Ta3ZrSi4Te4 (space group I4mm), +2.4% biaxial strain in the (001) plane, other dimensions held
functional: GAM
density of states within about 0.4 eV of the Fermi level: 0.396 states/eV per atom

MoYN3 (space group Ama2)
functional: SCAN
computed smallest direct gap: 1.606 eV

InCs2Cl5 (space group I4mm)
functional: DFT-PBEsol
volume: 35.2 Å³ per atom

Sc2Ti2BiSb (space group I4mm)
functional: DFT-r2SCAN
density of states within about 0.2 eV of the Fermi level: 1.099 states/eV per atom

NbHf2TiC4 (space group Pmm2)
functional: DFT (LDA)
volume: 11.2 Å³ per atom

MoPt2-type Ni2V, +0.8% biaxial strain in the (010) plane
functional: DFT-r2SCAN
density of states within about 0.2 eV of the Fermi level: 0.832 states/eV per atom
mean Fermi velocity: 3.514 10⁵ m/s
energy relative to the unstrained cell: 0.851 meV/atom
mean in-plane stress, positive in tension: 1.503 GPa

PbCs2BrI3 (space group Immm)
functional: DFT-r2SCAN
lattice constant a: 5.934 Å
lattice constant b: 6.259 Å
lattice constant c: 19.47 Å
density: 4.287 g/cm³
mean distance to the nearest neighbour: 3.311 Å
shortest distance from Br to its first shell of neighbours: 2.967 Å

TaTe2H (space group R3m)
functional: HSE06+D3(BJ)
computed smallest direct gap: 2.304 eV

Mg3Te2S (space group Cc), at 1.5 GPa
functional: DFT-PBEsol
remark: without LO-TO splitting
top optical phonon: 340 cm⁻¹

SnAg2CaSe4 (space group I-4)
functional: DFT (LDA)
remark: doubtful
hole mass (harmonic mean over directions): 0.282 m_e

Ti2HgI2Br2 (space group C2/m)
functional: HSEsol
remark: doubtful: it includes the strain energy of another functional's geometry
energy of mixing from Ti2HgBr4 and Ti2HgI4 in the C2/m structure: 5.048 meV/atom

C2HgN2Te2 (space group P21/c)
functional: BEEF-vdW
volume: 30.1 Å³ per atom

LiCsTeBr6 (space group P312)
functional: DFT-r2SCAN
mean electron mass: 2.09 electron masses

BiSc3SeTe5 (space group Cm), -2% biaxial strain in the (100) plane
functional: r2SCAN+rVV10
computed band gap: 0.82 eV

HgCuLiSiS4 (space group I-4)
functional: PET-MAD-S 1.6 (machine-learned potential)
lowest optical phonon at the zone centre (negative if imaginary): 49.93 cm⁻¹

HfGeO4 (space group Cmmm), at 10 GPa
functional: MS2
computed smallest direct gap: 2.133 eV

ZnPt2Ba2 (space group Immm)
functional: DFT-HSE06
density of states within about 0.2 eV of the Fermi level: 0.486 states/eV per atom

PbAg2Cl4 (space group C2/m)
functional: DFT-r2SCAN
energy of formation: -0.93 eV per atom

AlB2-type TaB2, -1.2% biaxial strain in the (10-10) plane
functional: SCAN
density of states within about 0.2 eV of the Fermi level: 0.315 states/eV per atom
mean Fermi velocity: 9.314 10⁵ m/s
energy relative to the unstrained cell: 6.101 meV/atom
mean in-plane stress, positive in tension: -8.230 GPa

BiScSb2Se2Te4 (space group Pm)
functional: rVV10
remark: without LO-TO splitting
top optical phonon: 210 cm⁻¹

Sn2Zn4CdMg5 (space group I4/mmm), +1.6% biaxial strain in the (001) plane
functional: PET-OMat-S (machine-learned potential)
lowest optical phonon at the zone centre (negative if imaginary): 28.75 cm⁻¹

MoHf2N (space group Immm)
functional: N12
remark: without LO-TO splitting
top optical phonon: 739 cm⁻¹

CsPN2 (space group Fd-3m)
functional: DFT (LDA)
volume: 13.4 Å³ per atom

PbCoTi2 (space group F-43m), on the lattice of Ti2CoAl
functional: DFT (LDA)
density of states within about 0.2 eV of the Fermi level: 0.699 states/eV per atom
mean Fermi velocity: 1.570 10⁵ m/s
spin polarisation near the Fermi level: 2.92 %
largest spin moment on one atom: 1.650 μB

Pt6GaGe (space group I-42m)
functional: rev-vdW-DF2
remark: doubtful: it includes the strain energy of another functional's geometry
energy of formation: -0.33 eV per atom

Pt3Sn4 (space group C2/m)
functional: DFT-PBEsol
density of states within about 0.4 eV of the Fermi level: 0.343 states/eV per atom
shear modulus (Hill average): 38.51 GPa
Young's modulus (Hill average): 104.3 GPa
highest zone-centre vibration of the computed cell: 201.2 cm⁻¹
Poisson's ratio (Hill average): 0.354
longitudinal speed of sound in a polycrystal: 3.730 km/s

Hf4ON (space group Cmmm)
functional: SevenNet-0 (machine-learned potential)
remark: without LO-TO splitting
top optical phonon: 540 cm⁻¹

vacancy-ordered double perovskite Cs2PbCl6 (space group Fm-3m)
functional: B3PW91
computed smallest direct gap: 2.781 eV

Ti6CO2 (space group P-31m)
functional: DFT-r2SCAN
density of states within about 0.2 eV of the Fermi level: 0.748 states/eV per atom

HgZnRh4Nb2 (space group Cmmm)
functional: PBEsol+DMFT
largest lasting moment of a d shell in the paramagnet: 0.071 μB
largest instantaneous moment of a d shell: 1.716 μB
mass enhancement of the quasiparticles: 1.117

TaNb2CN2 (space group Amm2)
functional: DFT-PBEsol
lowest optical phonon at the zone centre (negative if imaginary): 185.7 cm⁻¹
electron-phonon coupling constant λ: 0.286
electrons' mean free path at 300 K: 6.792 nm

Sc2GeSe (space group R-3m), +3.38% shear strain between [0001] and [1-100]
functional: DFT-PBEsol
remark: without LO-TO splitting
top optical phonon: 269 cm⁻¹